DFT results

Crystal, System, Method, Remark, Result
"dicobalt hexacarbonyl tert-butylacetylene adsorbed on bare NiSi(010), in the setting Pnma, whose b is the shortest axis", 0.44 intact molecules per nm², r2SCAN+rVV10, "partly dissociated, with a bond stretched by over 18%; the thin slab distorts; the surface is metastable, as it has a lower form; a bond of the surface opens", shortest bond from adsorbate C to surface Si 1.84 Å; shortest bond from adsorbate C to surface Ni 1.85 Å; shortest bond from adsorbate O to surface Si 1.78 Å; largest change in Co-C bond length on adsorption 0.897 Å; largest change in Co-Co bond length on adsorption 0.169 Å; largest change in C-O bond length on adsorption 0.130 Å
CH3NC adsorbed on C49 TiSi2(021) with Si termination (a < c < b setting), -, rev-vdW-DF2, -, shortest bond from adsorbate C to surface Si 1.91 Å; shortest bond from adsorbate C to surface Ti 2.15 Å; shortest bond from adsorbate N to surface Si 1.89 Å; shortest bond from adsorbate N to surface Ti 2.19 Å; longest C-N bond length within the adsorbate 1.48 Å; C-H bond length within the adsorbate 1.10 Å
"C2/MoSi2(10-11) (hexagonal phase, Si termination)", -, rev-vdW-DF2, -, shortest bond from adsorbate C to surface Si 1.80 Å; shortest bond from adsorbate C to surface Mo 2.18 Å; C-C bond length within the adsorbate 1.34 Å